Compound  Space group  Case  Theory  Remark  Formation energy [eV/atom]  experimental value
ZrTi  P-3m1  -  PET-MAD-S 1.6 (machine-learned potential)  -  0.06  -
epsilon-Au3In  -  -  PBEsol  -  -0.14  -
Ni12AlGeSi2  I4/mmm  -  PBEsol  doubtful: it includes the strain energy of another functional's geometry  -0.44  -
β-BiI  C2/m  -  PBE+D3+SOC  doubtful: it includes the strain energy of another functional's geometry  -0.62  formation enthalpy -13.33 kcal/mol (298 K)
Co5NiCu2  P2/m  -  PET-OMat-S (machine-learned potential)  -  0.07  -
orthorhombic YSc2Sb3  Immm  -  PBE  -  -1.00  -
orthorhombic Ge2Si  Imma  -  r2SCAN  -  0.01  -
trigonal Cd2ZnSTe2  P3m1  -  PBE  doubtful: it includes the strain energy of another functional's geometry  -0.48  -
ordered GaTe0.5S0.5  -  sheet  LDA  -  -0.45  -
MoWPt3Au3  I4mm  -  PBE  -  0.29  -
rhombohedral GeBi2Te4  R-3m  -  LDA  -  -0.19  formation enthalpy -114 kJ/mol
monoclinic ordered W0.75Mo0.25SeTe0.75S0.25  Pm  -  PBE+D3(BJ)  -  -0.45  -
orthorhombic Cs2SnBr2I4  Imm2  -  PET-OMat-S (machine-learned potential)  -  -1.17  -
orthorhombic TiNbSi4  F222  -  r2SCAN  -  -0.54  -
orthorhombic ordered Mg0.25Cd0.75O  Amm2  -  PBE  doubtful: it includes the strain energy of another functional's geometry  -1.35  -
monoclinic NbWReS6  Cm  -  rev-vdW-DF2  doubtful: it includes the strain energy of another functional's geometry  -1.03  -